DFT (PBE) run on Y2Sc3Al2InN8 (Pmm2, #25), +1.8% shear strain between [100] and [010] finished: hole effective mass (harmonic mean over directions) = 0.439 m_0, strain energy = 1.699 meV/atom, shear stress = 2.542 GPa
DFT-LDA run on Zn3SSeTe (P3m1) finished: hole effective mass (harmonic mean over directions) = 0.215 m_0
DFT (PBE) run on GeSi6C7 (R3m, #160), +0.5% uniaxial strain along [11-20] finished: hole effective mass (harmonic mean over directions) = 0.615 m_0, strain energy = 0.364 meV/atom, uniaxial stress σ (positive in tension) = 2.180 GPa
DFT (PBE) run on CdZnTe2 (Pmm2, #25), +1% biaxial strain in the (001) plane finished: hole effective mass (harmonic mean over directions) = 0.151 m_0, strain energy = 0.843 meV/atom, average in-plane normal stress (+ tensile, − compressive) = 0.464 GPa
DFT (PBEsol) run on GaBP2 (P3m1, #156) (remark: doubtful: the gap is so narrow that the bands may be inverted) finished: hole effective mass (harmonic mean over directions) = 0.321 m_0
DFT-LDA run on LiZnN (P-43m) finished: hole effective mass (harmonic mean over directions) = 0.356 m_0
r2SCAN meta-GGA run on Cd2SeS (Pmn21, #31) (remark: doubtful) finished: hole effective mass (harmonic mean over directions) = 0.302 m_0
rev-vdW-DF2 run on InAlSeTe (P3m1, #156) finished: hole effective mass (harmonic mean over directions) = 0.325 m_0
DFT-LDA run on potassium hexabromoselenate (Fm-3m, #225), -1% uniaxial strain along [110] (remark: doubtful) finished: hole effective mass (harmonic mean over directions) = 0.858 m_0
DFT (PBEsol) run on Pb3Sn2Se2Te3 (I4mm, #107) (remark: doubtful: the gap is so narrow that the bands may be inverted) finished: hole effective mass (harmonic mean over directions) = 0.144 m_0
DFT-LDA run on CsRbSCl6 (P4/nmm, #129) (remark: doubtful) finished: hole effective mass (harmonic mean over directions) = 2.452 m_0
DFT (PBE) run on Ga5AlN6 (Cm, #8), +2.4% biaxial strain in the (001) plane finished: hole effective mass (harmonic mean over directions) = 0.424 m_0, strain energy = 16.10 meV/atom, average in-plane normal stress (+ tensile, − compressive) = 8.905 GPa
DFT (PBEsol) run on Te2V2O9 (Fdd2, #43), -1.5% biaxial strain in the (001) plane (remark: doubtful) finished: hole effective mass (harmonic mean over directions) = 2.698 m_0
LAK run on YInAl2N4 (R3m, #160) finished: hole effective mass (harmonic mean over directions) = 0.715 m_0
DFT (PBEsol) run on AgBi2S3Br (P21/m, #11), +2.4% uniaxial strain along [100], other dimensions held (remark: doubtful) finished: hole effective mass (harmonic mean over directions) = 0.530 m_0
optB88-vdW run on Ba2ZrPbO6 (Fm-3m, #225) (remark: doubtful) finished: hole effective mass (harmonic mean over directions) = 1.283 m_0
DFT (PBE) run on Zn4GeSiO8 (I-4, #82), +1.5% uniaxial strain along [001] finished: hole effective mass (harmonic mean over directions) = 2.923 m_0
DFT (PBEsol) run on TlY2CuS4 (Cmcm, #63) finished: hole effective mass (harmonic mean over directions) = 0.662 m_0, GH = 31.07 GPa, VRH Young's modulus = 79.93 GPa
DFT-LDA run on CsNaCl2 (Cmcm, #63) finished: hole effective mass (harmonic mean over directions) = 1.388 m_0
DFT (PBE) run on PbCaZrSnO6 (F-43m) (remark: doubtful) finished: hole effective mass (harmonic mean over directions) = 1.481 m_0
DFT (PBE) run on Sr2MgB2O6 (C2/m), -0.75% biaxial strain in the (010) plane (remark: doubtful) finished: hole effective mass (harmonic mean over directions) = 2.215 m_0
PBEsol+D3(BJ) run on InGa2P3 (P3m1, #156), +0.5% biaxial strain in the (0001) plane finished: hole effective mass (harmonic mean over directions) = 0.199 m_0, strain energy = 0.572 meV/atom, average in-plane normal stress (+ tensile, − compressive) = 0.863 GPa
LAK run on HfSi5N8 (I-4) (remark: doubtful) finished: hole effective mass (harmonic mean over directions) = 1.997 m_0
vdW-DF-cx run on Li4NaF5 (I4/mmm, #139), +1.12% shear strain between [001] and [100] (remark: doubtful) finished: hole effective mass (harmonic mean over directions) = 2.362 m_0